1. GaAs, doped with 10^20 cm⁻³ Zn, grown at 900 °C with anion share 0.6: HSE (33% exact exchange) defect energies in mass action common logarithm of the number of holes per cubic centimeter 20.00, log10 of the solubility limit in cm⁻³ 20.15, supersaturation in energy terms -0.0796 eV
2. BAs doped to 10^19.1 cm⁻³ with beryllium and grown at 900 °C with the anion chemical potential a fraction 0.5 of the way from the anion-poor to the anion-rich limit: VASP (PBEsol with hybrid band edges) common logarithm of the number of holes per cubic centimeter 19.10, acceptor ionization energy 0.0474 eV, log10 of the solubility limit in cm⁻³ 19.22, supersaturation in energy terms -0.0575 eV
3. AlAs–GaAs alloy (40% GaAs) doped with Mg to 10^18 cm⁻³, grown at 520 °C, anion share 0.5 and a hydrogen partial pressure of 10^−3 bar, with a post-growth anneal at 350 °C: our DFT code (r2SCAN) common logarithm of the number of holes per cubic centimeter 17.86, acceptor ionization energy 0.0462 eV, supersaturation in energy terms 0.0246 eV
4. cadmium-doped GaSe with a dopant concentration of 10^17.55 cm⁻³, grown at 800 °C with anion share 1 and a hydrogen partial pressure of 10^0 bar: VASP (PBEsol with hybrid band edges) common logarithm of the number of holes per cubic centimeter 16.46, log10 of the compensating charge density in e/cm³ 16.88, supersaturation in energy terms -0.00222 eV
5. WSe2, doped with 10^20.5 cm⁻³ Nb, grown at 1100 °C with anion share 0.3 and 10^−3.5 bar of hydrogen, annealed at 425 °C: HSE06 defect energies with mass action common logarithm of the number of holes per cubic centimeter 20.50, log10 of the solubility limit in cm⁻³ 21.03, supersaturation in energy terms -0.353 eV
6. SnSe, doped with 10^19.6 cm⁻³ Ag, grown at 500 °C with anion share 1: our DFT code (r2SCAN) common logarithm of the number of holes per cubic centimeter 20.05, acceptor ionization energy 0.000865 eV, log10 of the compensating charge density in e/cm³ 14.87, supersaturation in energy terms -0.0272 eV
7. CuBr, doped with 10^15.1 cm⁻³ Li, grown at 200 °C with anion share 1: VASP (PBEsol with hybrid band edges) common logarithm of the number of holes per cubic centimeter 15.55, acceptor ionization energy 0.238 eV, log10 of the compensating charge density in e/cm³ 19.28, supersaturation in energy terms -0.645 eV
8. silicon containing 10^20.3 gallium atoms per cm³ and grown at 1200 °C: VASP (PBEsol with hybrid band edges) common logarithm of the number of holes per cubic centimeter 20.30, log10 of the compensating charge density in e/cm³ 17.54, supersaturation in energy terms 0.156 eV
9. GaAs doped to 10^18.85 cm⁻³ with beryllium and grown at 900 °C with the anion chemical potential a fraction 0.6 of the way from the anion-poor to the anion-rich limit: VASP (PBEsol with hybrid band edges) common logarithm of the number of holes per cubic centimeter 18.85, log10 of the compensating charge density in e/cm³ 16.01, log10 of the solubility limit in cm⁻³ 20.38, supersaturation in energy terms -0.685 eV
10. germanium containing 10^19.15 boron atoms per cm³ and grown at 475 °C: our DFT code (r2SCAN) common logarithm of the number of holes per cubic centimeter 19.15, acceptor ionization energy 0.00697 eV, log10 of the solubility limit in cm⁻³ 17.02, supersaturation in energy terms 0.408 eV
11. GaSb doped to 10^19.72 cm⁻³ with magnesium and grown at 700 °C with the anion chemical potential a fraction 0.8 of the way from the anion-poor to the anion-rich limit: VASP (PBEsol) common logarithm of the number of holes per cubic centimeter 19.74, log10 of the compensating charge density in e/cm³ 15.18, log10 of the solubility limit in cm⁻³ 20.09, supersaturation in energy terms -0.169 eV
12. ZnTe doped to 10^17.5 cm⁻³ with phosphorus and grown at 500 °C with the anion chemical potential a fraction 0.6 of the way from the anion-poor to the anion-rich limit: HSE (33% exact exchange) defect energies in mass action common logarithm of the number of holes per cubic centimeter 17.42, supersaturation in energy terms 0.00922 eV